Computed values

Formula & Symmetry & Case & Method & Remark & Result \\
\hline
AlN & - & Si$_{\mathrm{Al}}$–O$_{\mathrm{N}}$ complex, global-minimum configuration found for each charge state & HSE06 hybrid DFT & not checked against measurements & relaxation volume ΔV$_{rel}$ of the -1 charge state, Fermi energy at the valence band edge 3.2 Å³; relaxation volume for q = -1, E$_{F}$ at the CBM -3.8 Å³; ∂E^f/∂ε$_{biax}$, (001) plane, tensile ε > 0, q = -1, E$_{F}$ = VBM -111 meV/%; dE_f/dε for uniaxial stress ∥ [100] (ε > 0 in tension, q = -1, E$_{F}$ = E$_{VBM}$, min. over orientations) -59 meV/%; strain coefficient of the formation energy (tension positive) for uniaxial loading along [100] with free lateral relaxation, most positive over orientations, charge -1, Fermi level at E$_{V}$ 0 meV/% \\
Si2N2O & Cmc21 & interstitial Ga, in the lowest form on its migration path & HSE06 hybrid DFT & not checked against measurements & relaxation volume ΔV$_{rel}$ of the +1 charge state, Fermi energy at the valence band edge 7.6 Å³; relaxation volume for q = +1, E$_{F}$ at the CBM 16.8 Å³ \\
BN & F-43m & Si on B's site, in its lowest form at each charge & HSE06 hybrid DFT & not checked against measurements & relaxation volume ΔV$_{rel}$ of the +1 charge state, Fermi energy at the valence band edge 6.8 Å³; relaxation volume for q = +1, E$_{F}$ at the CBM 7.3 Å³; ∂E^f/∂ε$_{biax}$, (001) plane, tensile ε > 0, q = +1, E$_{F}$ = VBM -266 meV/%; strain derivative of the defect formation energy under uniaxial tension along [110], charge state +1, Fermi level at the VBM -134 meV/% \\
bixbyite In2O3 & Ia-3 & interstitial Cl, in the lowest form on its migration path & r2SCAN meta-GGA & a rival form or path lies close; not checked against measurements & relaxation volume ΔV$_{rel}$ of the +1 charge state, Fermi energy at the valence band edge 20.6 Å³; relaxation volume for q = +1, E$_{F}$ at the CBM 26.0 Å³ \\
Si & - & point defect Cl$_{\mathrm{Si}}$, global-minimum configuration found for each charge state & r2SCAN meta-GGA & - & Ω$_{rel}$ at q = 0 11.9 Å³; min. slope of formation energy vs. (001) biaxial tensile strain across orientational variants of the defect, charge 0 -93 meV/%; (dE_f/dε_∥)_max over orientations, (001) biaxial strain, tension positive, q = 0 -87 meV/%; lowest slope of formation energy vs. tensile strain among defect orientations, uniaxial stress along [110], charge 0 -60 meV/%; highest slope of formation energy vs. tensile strain among defect orientations, uniaxial stress along [110], charge 0 -27 meV/% \\
α-Al2O3 & R-3c & N on O's site next to a vacancy of O, in its lowest form at each charge & HSE06 hybrid DFT & not checked against measurements & relaxation volume ΔV$_{rel}$ of the +1 charge state, Fermi energy at the valence band edge 4.8 Å³; relaxation volume for q = +1, E$_{F}$ at the CBM 13.0 Å³; ∂E^f/∂ε$_{biax}$, (001) plane, tensile ε > 0, q = +1, E$_{F}$ = VBM -25 meV/%; dE_f/dε for uniaxial stress ∥ [100] (ε > 0 in tension, q = +1, E$_{F}$ = E$_{VBM}$, min. over orientations) -47 meV/%; strain coefficient of the formation energy (tension positive) for uniaxial loading along [100] with free lateral relaxation, most positive over orientations, charge +1, Fermi level at E$_{V}$ 16 meV/% \\
β-Ga$_{2}$O$_{3}$ & No. 12 & point defect Nb$_{\mathrm{Ga}}$, global-minimum configuration found for each charge state & DD-r2SCAN & not checked against measurements & relaxation volume ΔV$_{rel}$ of the +2 charge state, Fermi energy at the valence band edge 5.9 Å³; relaxation volume for q = +2, E$_{F}$ at the CBM 20.3 Å³; ∂E^f/∂ε$_{biax}$, (001) plane, tensile ε > 0, q = +2, E$_{F}$ = VBM -71 meV/%; strain derivative of the defect formation energy under uniaxial tension along [100], charge state +2, Fermi level at the VBM 4 meV/% \\
GaInO$_{4}$Zn & No. 10 & Sn$_{\mathrm{Ga}}$–Li$_{\mathrm{Zn}}$ complex, cations ordered, energetically most favourable configuration at each charge & r2SCAN meta-GGA & not checked against measurements & Ω$_{rel}$ at q = 0 5.3 Å³; slope of the defect formation energy versus biaxial strain in the (001) plane (tensile positive) for charge state 0 -49 meV/%; slope of defect formation energy vs. axial tensile strain, uniaxial stress in the [100] direction, q = 0 -17 meV/% \\